Crystal  Symmetry  System  Theory  Remark  Isotropic ²⁹Si hyperfine parameter A_iso [MHz]  ²⁹Si anisotropic hyperfine parameter b (with A∥ = a + 2b) [MHz]
Si  -  Sn-vacancy complex (Sn_{Si}–V_{Si}), charge -1, spin 1/2, about C2h symmetry, nucleus: Si with 4 Si at 2.36 to 2.38 Å, 6.69 Å from the atom with the most spin, mean of 2 alike  PBEsol on HSE06 geometries  sensitive to the k-mesh; the isotropic part lacks core polarization  1.88  0.17
beta-N4Si3  P6_3/m, hexagonal  Si-site C paired with a N vacancy (C_{Si}–V_{N}), charge 0, spin 1/2, on the N site with 3 Si at a mean 1.73 Å, about Cs symmetry, nucleus: Si with 3 N at 1.75 to 1.77 Å, 3.28 Å from the atom with the most spin  PBEsol on HSE06 geometries  the isotropic part lacks core polarization  -10.7  -1.51
zinc blende CSi  -  C-site O paired with a C vacancy (O_{C}–V_{C}), 3C polytype, charge +1, spin 1/2, about Cs symmetry, nucleus: Si with 2 C at 2.02 Å and 3 Si at 2.35 to 2.63 Å, 2.63 Å from the atom with the most spin  DD-PBE0 on HSE06 geometries  the isotropic part lacks core polarization  79.4  -8.18
α-quartz O2Si  P3_221, trigonal  Si-site Ga paired with Si-site P (Ga_{Si}–P_{Si}), charge -1, spin 1/2, about C1 symmetry, nucleus: Si with 4 O at 1.61 to 1.62 Å, 3.03 Å from the atom with the most spin  r²SCAN on HSE06 geometries  this charge is never the stable one; the isotropic part lacks core polarization  2.98  -1.16